Calculated properties

We ran B2GP-PLYP-D3(BJ)//ωB97X-D3(BJ) on the gas-phase dissociative electron attachment e⁻ + Mo(C4H6)(CO)3 → Mo(CO)3⁻ + 1,3-C4H6 (ligand: butadiene) (remark: not checked against measurements) and found that its thermodynamic threshold (T = 0 K) is 1.12 eV.
We ran B2GP-PLYP-D3(BJ)//ωB97X-D3(BJ) on the gas-phase dissociative electron attachment e⁻ + PdO(OH) → PdO + OH⁻ (remark: not checked against measurements) and found that its thermodynamic threshold (T = 0 K) is 0.95 eV.
When the MnOBr⁻ + Br dissociation channel of electron attachment to an isolated MnOBr₂ molecule is calculated with CCSD(T)//ωB97X-D3(BJ) (remark: not checked against measurements; some of this molecule's thresholds have a large triples correction; spin-contaminated), the thermodynamic threshold (T = 0 K) is -0.49 eV.
When H-atom loss on electron ionization of gaseous SbH₂(NCO) (products: SbH(NCO)⁺ + H + 2 e⁻) is calculated with ωB97M-V//ωB97X-D3(BJ) (remark: not checked against measurements), the thermodynamic threshold (T = 0 K) is 10.95 eV.
We ran r²SCAN-D4//ωB97X-D3(BJ) on the gas-phase ion-pair formation e⁻ + AsH2(iPr) → AsH(iPr)⁺ (rearranged) + H⁻ + e⁻ (remark: not checked against measurements) and found that its thermodynamic threshold (T = 0 K) is 10.14 eV.
We ran r²SCAN-D4//ωB97X-D3(BJ) on neutral loss of CF₃ on electron ionization of gaseous GeH₃(CF₃) (products: GeH₃⁺ + CF₃ + 2 e⁻) (remark: not checked against measurements) and found that its thermodynamic threshold (T = 0 K) is 11.17 eV.
When the gas-phase dissociative electron attachment e⁻ + Co(MeCp) → Co + MeCp⁻ is calculated with ωB97M-V//ωB97X-D3(BJ) (remark: not checked against measurements; unsure, as CCSD(T) disagrees), the thermodynamic threshold (T = 0 K) is 1.32 eV.
We ran CCSD(T)//ωB97X-D3(BJ) on the gas-phase dissociative ionization e⁻ + ZrMeCl2 → ZrCl2 + CH3⁺ + 2 e⁻ (remark: not checked against measurements) and found that its thermodynamic threshold (T = 0 K) is 12.97 eV.
We ran B2GP-PLYP-D3(BJ)//ωB97X-D3(BJ) on the gas-phase ionizing electron–Ir(O₂CH)₃ collision yielding Ir(O₂CH)₂ + O₂CH⁺ + 2e (fragment ion rearranged) (remark: not checked against measurements) and found that its thermodynamic threshold (T = 0 K) is 10.86 eV.
We ran ωB97M-V//ωB97X-D3(BJ) on the gas-phase dissociative ionization e⁻ + SeCl3 → SeCl2 + Cl⁺ + 2 e⁻ (remark: not checked against measurements) and found that its thermodynamic threshold (T = 0 K) is 14.00 eV.
We ran B2GP-PLYP-D3(BJ)//ωB97X-D3(BJ) on the gas-phase ion-pair formation e⁻ + TeMe(SiH3) → TeMe⁻ + SiH3⁺ + e⁻ (remark: not checked against measurements) and found that its thermodynamic threshold (T = 0 K) is 9.01 eV.
When the gas-phase ion-pair formation e⁻ + TaCl4(OPh) → TaCl4⁺ + OPh⁻ + e⁻ is calculated with B2GP-PLYP-D3(BJ)//ωB97X-D3(BJ) (remark: not checked against measurements), the thermodynamic threshold (T = 0 K) is 8.31 eV.